Calculated properties

wurtzite ZnO with 25% Cd on the cation sublattice ((0001) film, +3% biaxial strain, one Zn36Cd12O48 SQS, single-domain) was studied in r2SCAN+rVV10, where its clamped-ion e33 equals -0.53 C/m², its internal-strain term of e33 equals 2.56 C/m² and its clamped-ion elastic constant C33 equals 241 GPa.

the surface reaction NHN_ads → N2_ads + H_ads on single-crystal Ru(10-11) was studied in rev-vdW-DF2 (remark: not checked against measurements), where its ΔE_rxn (species adsorbed separately) equals -0.30 eV.

The reaction N-SiCl3* + H → N-SiCl2* + HCl (ligand's removal by a hydrogen atom; following N-H* + SiCl4 → N-SiCl3* + HCl; the grafted Si is bonded to one NH of the surface) on β-Si3N4(0001) surface with 6.0 NH2/nm² and 6.0 NH/nm² (1.50 nm² surface cell) was studied in ωB97M-V//r2SCAN+rVV10 with a CCSD(T) cluster correction (remark: not checked against measurements), where its adsorption energy of the reactant before it reacts (negative values mean binding) equals 0.02 eV, its reaction energy from separated reactants to separated products equals 0.31 eV, its E_rxn with the gaseous product still adsorbed, relative to the separated reactants equals 0.17 eV and its E_des of the gaseous product equals 0.14 eV.

Ir/Ir(111), single adatom at an A-type step with alternating Ir and Ti edge atoms was studied in transition-state theory on PBEsol with r2SCAN+rVV10's prefactor (remark: the same calculation in r2SCAN+rVV10 missed its lab check on barriers; the added element's arrangement is assumed), where its k_hop,down per path (T = 25 °C) equals 0.0019 s⁻¹, its k_hop,down per path (T = 100 °C) equals 2.1 s⁻¹, its k_hop,down per path (T = 250 °C) equals 6100 s⁻¹ and its k_hop,down per path (T = 400 °C) equals 510000 s⁻¹.

Within r2SCAN, interstitial Na in BN (boron nitride) (F-43m) (lowest-energy state along the hop path) (remark: not checked against measurements) is found to have a one third of the trace of the isotropic elastic dipole tensor, Tr(P)/3, in the +1 charge state with the Fermi energy at the valence-band edge (positive if the defect expands the lattice) of 32.8 eV.

Within HSE06 on r2SCAN geometries, C-doped Si3Ge (P-4m2, 6.25% of Ge sites substituted, 7.5×10²⁰ cm⁻³) (ordered alloy supercell, periodic charge-neutral doping, pristine r2SCAN lattice constants, SOC not included) (remark: not checked against measurements) is found to have an energy of the conduction valley at 0.33 of the way from Γ to Z relative to the band edge (undoped host) of 0.179 eV and a change on doping in the energy of the conduction valley at 0.33 of the way from Γ to Z relative to the band edge of -0.033 eV.

The reaction MeSH → CH3S* + H* (by C-H scission, with the H going to the surface's N; MeSH = methanethiol) on bare TiN(100) surface (1.16 nm² supercell) was studied in r2SCAN+rVV10, where its H–N separation at the saddle point for the bond that forms equals 1.22 angstrom, its C–H separation at the saddle point for the bond that breaks equals 1.50 angstrom and its lower bound on the saddle-point imaginary frequency equals 1067 1/cm.

Within transition-state theory on r2SCAN+rVV10, MoCl5 adsorbed on a full inhibitor layer of aniline (bound by aniline + OH* → C6H6N* + H2O; 2.7 per nm²) on amorphous TiO2 surface with an OH density of 4.1 nm⁻² (surface cell area 1.46 nm², p = 10 Pa) (remark: not checked against measurements; its electronic state is in doubt; one patch of a glass that a learned potential made; with estimated vibrations) is found to have a log10 θ_mol,eq (fractional, non-reactive) at 400 °C of -3.1.

Within r2SCAN, monoclinic (P21/c) Hf0.5Zr0.5O2 with Sc on 6.25% of the cation sites and compensating vacancies on 1.56% of the O sites (clamped to the polar phase's (111) plane at +2% biaxial strain, in its own lowest orientation, one quasi-random Hf15Zr15Sc2O63 cell) (remark: not checked against measurements) is found to have a minimum pseudocubic lattice parameter of 4.971 angstrom, an intermediate pseudocubic lattice constant of 5.138 angstrom and a longest edge of the pseudocubic cell of 5.320 angstrom.

the cadmium–iodine neutral-atom pair in isolation (zero of energy at infinitely separated atoms, lowest electronic state obtained) was studied in scalar-relativistic ωB97M-V (remark: not checked against measurements), where its potential energy of interaction with the atoms 0.8 Å apart equals 724.0 eV, its potential energy of interaction with the atoms 0.9 Å apart equals 463.6 eV, its potential energy of interaction with the atoms 1 Å apart equals 294.4 eV, its potential energy of interaction with the atoms 1.1 Å apart equals 187.5 eV, its potential energy of interaction with the atoms 1.2 Å apart equals 120.7 eV and its potential energy of interaction with the atoms 1.3 Å apart equals 78.74 eV.

Within rev-vdW-DF2, Re on Zr's site in free-standing monolayer ZrNCl (β) (remark: depends on the cell's size; a carrier spreads over the cell; such values missed their lab check) is found to have a (+/0) donor level above the valence band of 1.52 eV, a (+/0) donor level below the conduction band of 0.39 eV, a vacuum-aligned ε(+1/0) of -5.36 eV, a (0/-) acceptor level above the valence band of 2.06 eV, a (0/-) acceptor level below the conduction band of -0.15 eV and a vacuum-aligned ε(0/-1) of -4.82 eV.

Within rev-vdW-DF2//r2SCAN+rVV10, a neutral As atom on Si's site in H-terminated Si(110) (1.25 nm² surface cell) (remark: r2SCAN+rVV10 missed its lab check) is found to have a segregation energy from the 6th layer to the outermost layer, negative when segregation is favoured of 0.42 eV, a subsurface segregation energy from layer 6 to layer 2, negative if favored of 0.10 eV, an energy change on moving the atom from the sixth layer to the third layer of 0.03 eV, a fourth-layer segregation energy, referenced to the sixth layer, negative if favourable of 0.00 eV and a segregation energy from the sixth atomic layer to the top atomic layer, with that site's H gone to the gas as ½ H2 (negative if favourable) of -0.94 eV.

Within ωB97M-V/SMD//B3LYP-D4, the first intermediate in the aqueous cleavage of the P-O bond of PH(O)(OCH2CH3)-OCH2CH3 by acid hydrolysis with H3O⁺ (3 further explicit waters, etchant at 1 mol/L, associative path; at this point: adduct) is found to have a P-O WBO (bond to leaving group) of 0.76, a q_IAO(central P) of 1.93 e and a partial charge on the leaving oxygen from intrinsic atomic orbital analysis of -0.69 e.

Lu8Te (P-62m) (relaxed using the r2SCAN functional) was studied in PBEsol, where its (ρ₀λ)_a, constant mean free path equals 42.5 ×10⁻¹⁶ Ω m², its ρ₀λ product along c (constant mean free path approximation) equals 11.1 ×10⁻¹⁶ Ω m² and its resistivity scaling figure of merit ρλ (constant-λ approximation, from orientation-averaged σ) equals 21.9 ×10⁻¹⁶ Ω m².

An In atom (bonded to 5 O; 3.92 Å from the defect) at an O vacancy holding one H (charge -1; as H on metal; the missing O was bonded to 3 In; nearest metals In at 2.0 Å, In at 2.6 Å, In at 2.9 Å, Zn at 3.1 Å and In at 3.6 Å) in amorphous InGaZnO4 with a low mass density of 4.75 g cm⁻³ was studied in r2SCAN (remark: such values missed their lab check, which had only other elements; a learned potential made the glass; metals trap two of the electrons, and in HSE06 such forms are almost never as stable as charge +1), where its indium-115 quadrupolar coupling C_Q equals 234 MHz and its quadrupolar asymmetry equals 0.64.

Si (elemental silicon) (Fd-3m) (under uniaxial strain perpendicular to (100), in-plane lattice parameters fixed) was studied in r2SCAN, where its stored elastic energy at 36% elongation equals 944.8 meV per atom.

HF2⁻-induced Si–Si bond breaking in water at a SiF-Si vertex of the H-passivated Si10 cage mimicking Si(111) (extra explicit waters: 3, etchant: 1 M, mechanism: associative) was studied in LC-ωPBE-D3(BJ)/SMD//B3LYP-D4 (remark: this method missed its lab check), where its overall free-energy barrier ΔG‡ (25 °C, largest climb from the reactants or any earlier minimum) equals 103.9 kJ/mol and its log10 of the Eyring rate constant per bond (s⁻¹) at 25 °C and 1 M etchant equals -5.4.

Within r2SCAN, the B–F complex (B_Si–F_i) in 4H-carborundum (P63mc) (4H host, defect of charge 0 at the Si site having 4 C atoms between 1.89 and 1.90 Å away) is found to have a Si Bader charge (one atom, 3.0 Å from the defect center) of 2.76 e, a mean Bader charge per atom for 2 Si atoms lying 3.1 Å from the defect center of 2.75 e, a mean Bader charge per atom for 2 Si atoms lying 3.3 Å from the defect center of 2.75 e, a C Bader charge (one atom, 3.3 Å from the defect center) of -2.70 e, a mean Bader charge per atom for 2 C atoms lying 3.4 Å from the defect center of -2.71 e and a Si Bader charge (one atom, 3.4 Å from the defect center) of 2.74 e.

the gas-phase dissociative ionization e⁻ + AlMe → Al⁺ + CH3 + 2 e⁻ was studied in CCSD(T)//ωB97X-D3(BJ) (remark: not checked against measurements), where its 0 K thermochemical limit for the reaction equals 9.01 eV.

Within scalar-relativistic r2SCAN, the ruthenium–lutetium neutral-atom pair in isolation (lowest-energy electronic state found) is found to have a highest occupied one-electron energy level at an internuclear separation of 1.4 Å of -3.14 eV, a highest occupied one-electron energy level at an internuclear separation of 1.5 Å of -3.35 eV, a highest occupied one-electron energy level at an internuclear separation of 1.6 Å of -3.58 eV, a highest occupied one-electron energy level at an internuclear separation of 1.8 Å of -3.82 eV and a highest occupied one-electron energy level at an internuclear separation of 2 Å of -4.30 eV.

Within scalar-relativistic r2SCAN, the zinc–barium neutral-atom pair in isolation (lowest state identified, spin-unrestricted SCF) is found to have a number of unpaired electrons (nα − nβ) at r = 0.45 Å of 4, a number of unpaired electrons (nα − nβ) at r = 0.5 Å of 4, a number of unpaired electrons (nα − nβ) at r = 0.6 Å of 4, a number of unpaired electrons (nα − nβ) at r = 0.7 Å of 2, a number of unpaired electrons (nα − nβ) at r = 0.8 Å of 2 and a number of unpaired electrons (nα − nβ) at r = 0.9 Å of 2.

Within r2SCAN+rVV10, the etch step *W + *F → WF(g) (the W is an adatom, and takes F from the terrace) on W(110) with 0.9 F/nm² on the terrace (1.13 nm² surface cell) (remark: the saddle may be that of another motion) is found to have a tungsten-fluorine distance in the transition-state geometry, for the bond that forms of 3.20 angstrom, a W-F distance at the transition state, a bond that the reaction breaks, shorter of two of 3.02 angstrom, a W-F interatomic distance at the saddle point, longer of two bonds the reaction breaks of 3.83 angstrom and a lower bound on the imaginary frequency of the first-order saddle point of 63 1/cm.

Within transition-state theory with Eckart tunneling on PBE0-D3(BJ)//ωB97X-D3(BJ), the vapor-phase conversion of Rh(CH2CHCH2)3 and SiH2Cl2 into RhH(CH2CHCH2)2 and SiHCl2CH2CHCH2 by exchange of ligands (remark: not checked against measurements; part of the path wasn't followed, so the barrier may be higher) is found to have a log10(k∞/cm³ molecule⁻¹ s⁻¹) at 100 °C of -24.8, a log10(k∞/cm³ molecule⁻¹ s⁻¹) at 200 °C of -22.8, a log10(k∞/cm³ molecule⁻¹ s⁻¹) at 300 °C of -21.5 and a log10(k∞/cm³ molecule⁻¹ s⁻¹) at 400 °C of -20.6.

Within r2SCAN+rVV10, a surface O atom (bonded to H and Si, and to Hf of the adsorbate; 0.2 Å below the adsorbate-free surface's top heavy atom) beside the adsorbed product of the step Ga-O-H* + HfCl4 → Ga-O-HfCl3* + HCl (earlier: GaMe3 binds at O-H and loses Me as CH4, then H2O replaces the grafted group's Me with OH, releasing CH4 (twice)) on α-cristobalite SiO2(101) with 4.9 single silanols per nm² (coverage 0.61 per nm²) (remark: the product may have lower forms) is found to have a bonded O–H distance of 0.98 angstrom, a bonded O–Si distance of 1.67 angstrom and a substrate–adsorbate bond distance d(O–Hf) of 2.47 angstrom.